DFT results

Within r2SCAN+rVV10 shifted to the HSE06 gap, LiAgSr2Br6 (R3) is found to have a refractive index for 589 nm light polarised normal to the c axis of 1.85 and a refractive index along the c axis at 589 nm of 1.84. Within r2SCAN shifted to the HSE06 gap, rhombohedral AgInS2 (R3m, no. 160) is found to have a refractive index for 589 nm light polarised normal to the c axis of 2.88 and a refractive index along the c axis at 589 nm of 3.08. Experiment gives AgInS2 (chalcopyrite, I-42d) a refractive index of 2.5. monoclinic MoAs2O7 (P2_1/c, no. 14) was studied in r2SCAN+U+rVV10 shifted to the HSE06 gap, where its refractive index at 589 nm in a direction 33° from the a axis equals 1.99, its refractive index at 589 nm for light polarized along b equals 2.06 and its refractive index at 589 nm at 50° to the c axis equals 2.06. Within r2SCAN+U shifted to the HSE06 gap, trigonal BiCrTeO6 (P-31c, no. 163) is found to have a refractive index for 589 nm light polarised normal to the c axis of 2.23 and a refractive index along the c axis at 589 nm of 2.18. orthorhombic Ag2AlF5 (Cmcm, no. 63) was studied in r2SCAN shifted to the HSE06 gap, where its index of refraction for a-polarized light (589 nm) equals 1.55, its refractive index at 589 nm for light polarized along b equals 1.56 and its refractive index along the c axis at 589 nm equals 1.62. Within r2SCAN shifted to the HSE06 gap, tetragonal Sr3ZnON2 (P4/mmm, no. 123) is found to have a refractive index for 589 nm light polarised normal to the c axis of 2.22 and a refractive index along the c axis at 589 nm of 2.95. Within r2SCAN shifted to the HSE06 gap, orthorhombic Sc2Se2S (Immm, no. 71) is found to have an index of refraction for a-polarized light (589 nm) of 3.30, a refractive index at 589 nm for light polarized along b of 3.20 and a refractive index along the c axis at 589 nm of 3.19. Within r2SCAN+U+rVV10 shifted to the HSE06 gap, rhombohedral K3NaVBr6 (R-3m, no. 166) is found to have a refractive index for 589 nm light polarised normal to the c axis of 1.72 and a refractive index along the c axis at 589 nm of 1.71. Within r2SCAN+U shifted to the HSE06 gap, monoclinic KLiVF6 (C2, no. 5) is found to have a refractive index at 589 nm in a direction 43° from the a axis of 1.47, a refractive index at 589 nm at 43° to the c axis of 1.49 and a refractive index at 589 nm for light polarized along b of 1.49. Within r2SCAN+rVV10 shifted to the HSE06 gap, rhombohedral NaAc2US6 (R3, no. 146) is found to have a refractive index for 589 nm light polarised normal to the c axis of 2.40 and a refractive index along the c axis at 589 nm of 2.36. tetragonal Ba2Ca2BiSbO (I4mm, no. 107) was studied in r2SCAN shifted to the HSE06 gap + spin-orbit coupling, where its refractive index for 589 nm light polarised normal to the c axis equals 3.37 and its refractive index along the c axis at 589 nm equals 3.48. RbLiMoCl6 (C2) was studied in r2SCAN+U+rVV10 shifted to the HSE06 gap, where its refractive index at 589 nm in a direction 37° from the a axis equals 1.82, its refractive index at 589 nm for light polarized along b equals 1.88 and its refractive index at 589 nm at 38° to the c axis equals 1.97.